| Crystal | Space group | Case | Theory | Remark | Bader charge of the Ag atom in charge state +2 [e] | Bader charge of the Ag atom in charge state -1 [e] |
|---|---|---|---|---|---|---|
| ferroelectric LiNbO3 | R3c | Ag on Li's site | DFT-r2SCAN | this charge state isn't settled | 1.25 | 0.68 |